Simulation summary

gas-phase reaction TaEtCl4 → TaEtCl3 + Cl
functional: PBE0-D3(BJ)
d_reactant(Ta-Cl), leaving ligand: 2.313 Å
total Wiberg-Mayer bond order to the dissociating ligand: 0.94
relaxed force constant of the bond that breaks: 222 N/m
Q_Bader(L), L = leaving ligand, reactant geometry: -0.56 e
ΔE_elec for dissociation into unrelaxed fragments: 465 kJ mol⁻¹